Computed values

compound	space group	case	observed	theory	remark	result
Mo$_3$TaS$_8$	Imm2	under 3 GPa	-	r2SCAN+D3(BJ)	-	lattice constant a 3.198 Å; lattice parameter b 23.19 Å; c 5.543 Å; theoretical density 5.861 g/cm3; average nearest-neighbor distance 2.401 Å; average of the 6 shortest interatomic distances from the Mo site 2.399 Å
Ru$_2$BaSiP	I4mm	-	-	LDA	-	DOS within ~0.2 eV of E$_F$ 0.389 states/eV per atom
Co$_2$NbMg	Fm-3m	-	-	PBEsol	-	c$_{12}$ 132.0 GPa; c$_{44}$ 89.29 GPa; highest spin magnetic moment among all atomic sites 0.580 μ_B; ν$_H$ 0.307; longitudinal acoustic velocity (polycrystalline average) 6.106 km s⁻¹; v$_t$ (polycrystal) 3.223 km s⁻¹
VSn4Te10	P-3m1	-3% uniaxial strain along [11-20]	-	rVV10	-	atomic volume 32 Å³ per atom
GaRuFe	Cm	-	-	HSE06	not the ground state	DOS within ~0.4 eV of E$_F$ 0.373 states/eV per atom; spin polarization near E$_F$ -20.40 %; highest spin magnetic moment among all atomic sites 3.227 μ_B
Fe$_2$TiSr$_3$O$_9$	P4/mmm	-0.8% [110] uniaxial strain	-	HSE06	-	computed band-gap energy 0.0 eV
Cr$_5$V$_3$	P4/mmm	-1% biaxial strain parallel to (110)	-	PBEsol	-	atomic volume 12 Å³ per atom
Mg2Zn3Se5	Imm2	-	-	HSE06	-	theoretical density 4.364 g/cm3; average nearest-neighbor distance 2.487 Å; lattice constant a 4.092 Å; lattice parameter b 20.55 Å; c 5.789 Å; average of the 4 shortest interatomic distances from the Se site 2.511 Å
Pt$_6$MnCd$_5$	Immm	-	-	SevenNet-0 (machine-learned potential)	-	lowest optical phonon frequency at Γ (imaginary shown as negative) 43.43 cm^-1
Cd$_2$Mg$_2$S$_3$Se	R3m	constrained to the Mg$_2$Zn$_2$S$_3$Se lattice	-	PBEsol	-	conduction-band effective mass 0.19 mₑ
VMo$_2$Se$_2$Te$_4$	P3m1	-	-	LDA	-	highest spin magnetic moment among all atomic sites 0.791 μ_B
Ag2CuAlSe4	I-4	+3.6% uniaxial strain along [001]	-	r2SCAN	-	mean lateral strain ε$_{lat}$ -1.519 %
In$_3$AgP$_2$Te$_2$	P-4m2	-	-	N12	without LO-TO splitting	highest Γ-point phonon frequency 307 cm^-1
CdSr$_2$GeN	P2$_1$/m	-	-	r2SCAN	-	atomic volume 25 Å³ per atom
Al$_2$Ga$_2$AgCu$_3$Te$_8$	C2	+1.6% biaxial strain parallel to (001)	-	PBEsol	-	E$_{strained}$ − E$_{unstrained}$ 4.138 meV per atom; direction-averaged in-plane stress σ$_{ip}$ (positive for tension) 1.464 GPa
HgSe	Pnma	-	HgSe (zinc blende, F-43m): electron mass 0.03 m_e	r2SCAN+rVV10	-	conduction-band effective mass 0.27 mₑ